Simulation summary

| Crystal | Space group | Case | Theory | Remark | Result | measured |
|---|---|---|---|---|---|---|
| Ba2AgAu4Sb3 | #115 | (100) facet, top layer BaAu2Sb2, then BaAgAu2Sb | r2SCAN+rVV10 | - | E_vac − EF 4.0 eV | - |
| PdTe2O5 | #15 | (110) facet, top layer Te (out of TeO2), then O, 2 O (out of TeO2) and Te, from the bulk band edges | r2SCAN+rVV10 | - | valence band maximum below the vacuum level 4.6 eV | - |
| stannite-type Cu2ZnSiTe4 | - | (101) facet, top layer half a layer of Zn, then Te, from the bulk band edges | HSE06 | - | valence band maximum below the vacuum level 5.2 eV | - |
| La5Sn2O12 | #12 | (100) facet, top layer half a layer of O, then LaSn2O4 | r²SCAN | - | E_vac − EF 3.8 eV | - |
| La3CuSnSe7 | #173 | N replacing Se, site 2b at 1/3 2/3 0.19 | DD-RSH-CAM | further charges may be stable | (0/−1) level relative to the valence band maximum 0.97 eV; (0/−1) level's depth below the conduction band minimum 1.46 eV | - |
| Sr3EuRhO6 | R-3c | (10-11) surface, ending in Sr over O, from the bulk band edges | r²SCAN | - | valence band maximum below the vacuum level 3.1 eV | - |
| Bi6HfO8(PO4)2 | C2 | F on O's site, site 2b at 0 0.76 0.5 | r2SCAN with HSE06 band edges | - | 0–0 transition energy for hole capture starting from charge state 0 3.83 eV; lattice relaxation energy for hole capture by the 0 charge state 1.28 eV; mean phonon energy of the q → q + 1 hole-capture transition with q = 0 43 meV; lower bound on the electron–phonon coupling strength (Huang–Rhys S) for hole capture at defect charge 0 29.8; classical barrier for nonradiative hole capture in charge state 0 1.27 eV; emission peak energy for radiative hole capture in charge state 0 2.55 eV | - |
| ordered CdTe0.2S0.8 | #119 | Cd-site vacancy, site 4e at 0 0 0.19 | r2SCAN+rVV10 with HSE06 band edges | further charges may be stable | zero-phonon line (ZPL) for electron capture at q = -1 0.17 eV; Franck-Condon shift dFC for capture of an electron by a center of charge -1 0.31 eV; mean phonon energy ħω for electron capture at q = -1 20 meV; HR factor S, lower limit (e⁻ capture, charge state -1) 15.4; classical energy barrier to non-radiative electron capture by the defect in charge state -1 0.02 eV | - |
| Cs3B6H12Se4Br | #186 | (11-20) facet, top layer 2 H, then Cs | r²SCAN | - | surface energy γ 0.2 J/m^2 | - |
| Ti2Co2Ir2GaAl | P-4m2 | (001) surface, ending in CoIr over TiAl | r²SCAN | - | E_vac − EF 4.4 eV | - |
| L12 VPt3 | - | - | r²SCAN | - | site-projected magnetic moment of V 1.69 μ_B; site-projected magnetic moment of Pt -0.14 μ_B | VPt3 (phase not stated): ordered moment 1 μB (for V, 1.7 K, atomically ordered) |
| Pt3Ge0.5Ga0.5 | #140 | disordered solid solution | r²SCAN | The cell didn't keep the structure that is given, since the atoms of one kind of site moved 0.10 Å together, so its values are those of a distorted form | atomic volume 15 Å3/atom | - |
| zinc-blende Ge0.5Si0.5 | - | Zn replacing Ge | r2SCAN with HSE06 band edges | further charges may be stable | (0/−1) level relative to the valence band maximum 0.21 eV; (0/−1) level's depth below the conduction band minimum 0.88 eV; (−1/−2) level relative to the valence band maximum 0.46 eV; (−1/−2) level's depth below the conduction band minimum 0.64 eV | - |
| FeIr3 | I4/mmm | (101) surface, ending in Ir over Ir and Ir | r²SCAN | - | E_vac − EF 5.2 eV | - |
| Sr2Rh4GaSb3 | #115 | (001) facet, top layer Sr, then Rh | r²SCAN | - | E_vac − EF 2.1 eV | - |
| AgZn2AlS4 | I-42m | Li on Zn's site, in the growth that favours it most | r2SCAN with HSE06 band edges | - | midgap formation energy -0.10 eV | - |
| β-Si3N4 | - | In replacing Si | r2SCAN with HSE06 band edges | further charges may be stable | (0/−1) level relative to the valence band maximum 1.05 eV; (0/−1) level's depth below the conduction band minimum 4.72 eV | - |
| HfTi2Ni4Sb4 | #121 | (001) facet, top layer half a layer of Ni, then Sb, from the bulk band edges | r²SCAN | - | valence band maximum below the vacuum level 4.5 eV | - |
| Mg3Sb2 | #164 | Mg interstitial | r2SCAN+rVV10 with HSE06 band edges | further charges may be stable | (+2/+1) level relative to the valence band maximum 0.60 eV; (+2/+1) level's depth below the conduction band minimum 0.02 eV; (+1/0) level relative to the valence band maximum 0.62 eV; (+1/0) level's depth below the conduction band minimum 0.00 eV | - |
| YAuTe2 | #160 | - | HSE06 | - | calculated single-layer band gap 1.49 eV | - |
| monoclinic HfO2 | #14 | C-C pair (C_O–C_O) | HSE06 | C_O–C_O(+6) may not be converged; a level of C_O–C_O may be missing | binding energy Eb ((C_O-C_O)^•••••• formed from C_O^••• + C_O^•••, > 0 is attractive) 2.23 eV | - |
| ordered Hf0.75Zr0.25O2 | #121 | Nb replacing Hf, site 2a at 0 0 0 | DD-RSH-CAM | - | free-to-bound emission linewidth at 300 K (hole capture in charge state 0) 0.74 eV | - |
| TbCo4B | #191 | (10-11) facet, top layer Tb, then Co and, on the other side, top layer Co, then Co and 2 Co | r²SCAN | - | average surface energy 2.20 J/m^2; mean tensile surface stress τ (in-plane average) 0.9 N/m | - |
| Cu2HgSiTe2Se2 | C2 | interstitial H, in the growth that favours it most | r2SCAN+rVV10 with HSE06 band edges | - | midgap formation energy 1.67 eV | - |
| Zr6PdBi2 | P-62m | (10-10) surface, ending in Zr over Bi | r²SCAN | - | surface energy γ 1.4 J/m^2 | - |
| TiOBr | Pmmn | (001) surface, ending in Br over Ti | r2SCAN+U+rVV10 | - | calculated surface electronic gap 1.30 eV | - |
| BaCdSbF | #129 | (102) facet, top layer CdF, then Sb, from the bulk band edges | HSE06 | - | CBM depth below vacuum 2.8 eV | - |
| Ba(N3)2 | #11 | Ba-site vacancy | r2SCAN with HSE06 band edges | further charges may be stable | (0/−1) level relative to the valence band maximum 0.08 eV; (0/−1) level's depth below the conduction band minimum 5.01 eV; (−1/−2) level relative to the valence band maximum 0.83 eV; (−1/−2) level's depth below the conduction band minimum 4.26 eV | - |
| Tb2Rh3Sn5 | Cmc21 | (010) surface, ending in Sn over Rh and Sn and, on the other side, ending in Tb over Sn | r²SCAN | - | average surface energy 1.04 J/m^2; mean tensile surface stress τ (in-plane average) 0.8 N/m | - |
| BaMgNiF6 | P-31c | (10-10) surface, ending in half a plane of Ba2F4 over MgNi, from the bulk band edges | r2SCAN+U | - | valence band maximum below the vacuum level 7.0 eV | - |
| SrCr0.75Mo0.25O4 | #88 | disordered solid solution | r²SCAN | - | ΔHf -2.6 eV per atom | - |
| CaAl2O4 | P21/m | (001) surface, ending in Ca over 2 O, from the bulk band edges | r²SCAN | - | CBM depth below vacuum -2.6 eV | - |